Crystal, Space group, System, Theory, Remark, Result, experiment
monoclinic Bi3 Cd2 Sr2, "C2/m, No. 12", (100) surface, r²SCAN, -, "Ead (intact N2, r2SCAN) -0.32 eV", -
rhombohedral Br8 Na2 Pb3, "R-3m, No. 166", -, HSE, -, calculated VBM–CBM gap 3.73 eV, -
GdIrSb, Pnma, -, r2SCAN+rVV10, -, average volume per atom 21.3 A^3/atom, -
trigonal Ag2 Al1 Ga1 O4, "P-3m1, No. 164", -, HSE, -, calculated Eg^dir 3.84 eV; calculated Eg^SOC 2.44 eV; theoretical density 6.78 g/cm^3; energy above the lowest-energy combination of other phases 9 meV/atom, -
rhombohedral B6 Ca1 Hf1 O18 Sr6, "R-3, No. 148", -, DD-r2SCANH with spin-orbit coupling, -, calculated VBM–CBM gap 8.29 eV, -
tetragonal Mg1 N4 Zr3, "I4/mmm, No. 139", -, r²SCAN, -, average volume per atom 11.7 A^3/atom, -
Hf5BN4, I4/m, dilute Lu solute, r²SCAN, -, Hf-site substitutional solution enthalpy of Lu -0.60 eV; solution energy of Lu on the Hf site at saturation 0.26 eV; ΔV per Lu-for-Hf substitution 2.5 Å^3, -
orthorhombic Hg11 Mg4 Ni1 S16, "Fmm2, No. 42", -, r2SCAN+rVV10, -, heat of formation -0.55 eV/atom, -
orthorhombic Al1 Ca1 La1 O4, "Cmcm, No. 63", -, r²SCAN, -, average volume per atom 12.1 A^3/atom, -
orthorhombic Cs1 Lu1 Mg1 Te3, "Cmcm, No. 63", -, r²SCAN, -, calculated VBM–CBM gap 2.14 eV, -
tetragonal Cu2 Ge2 La1, "I4/mmm, No. 139", -, r²SCAN, -, calculated VBM–CBM gap 0.00 eV, -
Sr2Ga2O5, Pbca, "ion: Cu, by: interstitial, directions: 1", "r2SCAN (on a learned potential's structures, which DFT didn't relax again where its forces were small, with any size correction from that potential's own relaxations)", here with no correction for the supercell's size, lowest energy barrier for long-range migration of interstitial Cu 1.589 eV, -
orthorhombic Al1 C4 Ti6, "Pmma, No. 51", -, r²SCAN, -, average volume per atom 12.4 A^3/atom, -
orthorhombic Ga4 Ho1 Ni1, "Cmcm, No. 63", -, r²SCAN, -, energy cost of the most favourable interchange of two atoms of different species 1.20 eV, -
orthorhombic K1 O3 P1, "Pnma, No. 62", -, r²SCAN, -, heat of formation -2.44 eV/atom, "K1 O3 P1 (monoclinic, P21/c): formation enthalpy = -1246 kJ/mol"
full-Heusler Co2MnSb, -, -, r²SCAN, -, "largest atomic magnetic moment 3.60 μ_B; magnetization 1.31 T; unsigned degree of spin polarisation at EF 100 %; lowest energy among non-FM spin configurations, referenced to FM 210 meV per magnetic atom", -
monoclinic Cu1 In1 O1 S1, "C2/m, No. 12", -, r²SCAN, -, theoretical density 5.21 g/cm^3; energy above the lowest-energy combination of other phases 80 meV/atom; E_coh 3.98 eV/atom; electronic DOS g(EF) 0.08 per eV per atom, -
Pd2AgAu, R3m, (0001) surface, RPBE, -, CO adsorption energy (RPBE) -0.08 eV; COOH adsorption energy (RPBE) 0.20 eV; RPBE adsorption energy difference (CO minus COOH) -0.28 eV, -
wurtzite AlN, -, -, r2SCANh, -, heat of formation -1.66 eV/atom, "formation enthalpy = -318 kJ/mol, or -1.65 eV/atom (hexagonal, 298.15 K)"
BaCdS2, Pnma, -, HSEsol, -, calculated Eg^dir 2.80 eV; theoretical density 4.96 g/cm^3; energy above the lowest-energy combination of other phases 21 meV/atom, -
orthorhombic Hf3 P3 Pd4, "Pnma, No. 62", -, r²SCAN, -, heat of formation -1.02 eV/atom, -
LaGaTe2, R-3m, -, r2SCAN+rVV10, -, compression modulus 32 GPa, -
orthorhombic Ca2 Pd2 Sb1, "Fdd2, No. 43", (131) surface, r²SCAN, -, specific surface energy 0.81 J/m^2, -
Li3CuO3, P42/mnm, -, r²SCAN, -, compression modulus 86 GPa, -